wurtzite beryllium selenide (P63mc), Be self-interstitial (Be_i), under the most favorable growth conditions for the defect by r²SCAN with HSE06 band edges → formation energy in the -4 charge state with the Fermi level at the valence band maximum 20.28 eV
cesium peroxide (Immm), Cl-on-O substitution (Cl_O), under the most favorable growth conditions for the defect by r²SCAN+rVV10 with HSE06 band edges → formation energy in the +1 charge state with the Fermi level at the valence band maximum 2.30 eV, formation energy in the 0 charge state with the Fermi level at the valence band maximum 1.95 eV, formation energy in the -1 charge state with the Fermi level at the valence band maximum 3.25 eV
MoFe2P12 (Pbcn), Ge on P's site, site 8d at 0.17 0.02 0.8, in the growth that favours it most by r²SCAN with HSE06 band edges → formation energy in the 0 charge state with the Fermi level at the valence band maximum 1.05 eV, formation energy in the -1 charge state with the Fermi level at the valence band maximum 1.09 eV
Ba2GeS4 (Pnma), vacancy on the S sublattice (V_S), 4c position, (x, y, z) = (0.19, 0.25, 0.41), growth chemical potentials minimizing the defect's E_form by r²SCAN+rVV10 with HSE06 band edges (remark: further charges may be stable; The perfect crystal gains by a distortion that a defect or a carrier set off in another calculation, so it is probably unstable at 0 K, and these numbers are for the undistorted form; From another starting structure this defect rearranged the whole cell, so a lower form exists, its energies are upper limits, and its levels may be wrong) → formation energy in the +2 charge state with the Fermi level at the valence band maximum -1.48 eV, formation energy in the +1 charge state with the Fermi level at the valence band maximum -0.30 eV, formation energy in the 0 charge state with the Fermi level at the valence band maximum 0.96 eV